Computed values

crystal; symmetry; functional; remark; net moment [μB per atom]
Sn6Ag9Pt2Li7; Pmm2, orthorhombic; r²SCAN; -; 0.00
In2CuKS4; I-42m, tetragonal; r2SCAN+rVV10; -; 0.00
Ga2RhV; P4/nmm, tetragonal; r²SCAN; -; 0.00
lithium bicarbonate (LiHCO3); P21, monoclinic; r2SCAN+rVV10; -; 0.00
Al2GaSb3; Imm2, orthorhombic; r2SCAN+rVV10; -; 0.00
Sr5CaCu12Si6Se24; C2; LDA; -; 0.00
In16PbSe7S16; C2, monoclinic; HSE06; -; 0.00
B2 ZnLa; -; r²SCAN; -; 0.00
Al3SbP2; P-4m2, tetragonal; r2SCAN+rVV10; -; 0.00
SrLi2O2; P-3m1, trigonal; HSE06; -; 0.00
Ir2Se3O9; P63/m, hexagonal; r²SCAN; -; 0.00
Tl23GaP12O42; P31m, trigonal; r²SCAN; -; 0.00
Y2LiNa2B3N6; Pn-3m, cubic; r²SCAN; -; 0.00
NiYH3; Cmcm, orthorhombic; r²SCAN; -; 0.16
LTT NiLa2O4; -; HSE06; -; 0.00
Ge6Si65Sb4; R3, rhombohedral; HSE06; -; 0.00
CoY2P; P63/mmc, hexagonal; r²SCAN; -; 0.00
CdS2; Pnnm; r²SCAN; -; 0.00
MoCu2O5; C2/m, monoclinic; HSE06; -; 0.00
Sc4Sr3O9; R3, rhombohedral; r²SCAN; -; 0.00
hexagonal palladium monotelluride; -; PBEsol; -; 0.00
LuTe2; P-3m1, trigonal; vdW-DF-cx; -; 0.00
Ba7Ta6O21; R-3m; r2SCAN+rVV10; -; 0.00
Pd30Zn4As; Amm2; r²SCAN; the magnetic order is undecided; 0.06